Computed values

formula & symmetry & system & theory & remark & surface energy [J m⁻²] \\
\hline
VNbO4 & C2/m & (001) surface, 18.7 Å film & r²SCAN & - & 0.85 \\
orthorhombic BeHgS$_2$(1 0 0) slab & Pmn2$_1$, no. 31 & 5.5 Å thick & r²SCAN & - & 0.35 \\
perovskite GdO$_3$Ti(1 0 0) slab & - & 5.6 Å thick & PBEsol+U+SOC & doubtful: it includes the strain energy of another functional's geometry & 1.25 \\
orthorhombic MoV$_3$(0 1 0) slab & Cmcm, no. 63 & 16.8 Å thick & GGA-PBEsol & - & 2.83 \\
cubic MgPt$_2$Y(1 1 0) slab & Fm$\bar{3}$m, no. 225 & 4.7 Å thick & HSE & doubtful: it includes the strain energy of another functional's geometry & 0.99 \\
tetragonal GaLa$_5$Se$_4$(1 0 0) slab & I4/m, no. 87 & 14.4 Å thick & GGA-PBEsol & - & 0.90 \\
YScIrZn & F-43m & (110) surface, 7.1 Å film & r2SCAN+SOC & doubtful: it includes the strain energy of another functional's geometry & 1.28 \\
hexagonal GeRh$_2$SiZn$_4$(11$\bar{2}$0) slab & P$\bar{6}$m2, no. 187 & 6.1 Å thick & PET-OMat-S (machine-learned potential) & doubtful: the cells may differ in a second way, such as a distortion that only some of them made, so their differences needn't come from the stated change & 1.14 \\
MgScCu2Ga2 & P-3m1 & (11-20) surface, 10.6 Å film & HISS+SOC & doubtful: it includes the strain energy of another functional's geometry & 1.48 \\
orthorhombic BaSiSr(1 0 0) slab & Pnma, no. 62 & 12.6 Å thick & r2SCAN+SOC & doubtful: it includes the strain energy of another functional's geometry & 0.54 \\
RhPd & P-3m1 & (10-10) surface, 9.4 Å film & r2SCAN+SOC & doubtful: it includes the strain energy of another functional's geometry & 1.82 \\
orthorhombic Ag$_2$Al$_8$Cu$_3$(1 1 0) slab & Cmmm, no. 65 & 6.8 Å thick & HSEsol & doubtful: it includes the strain energy of another functional's geometry & 1.21 \\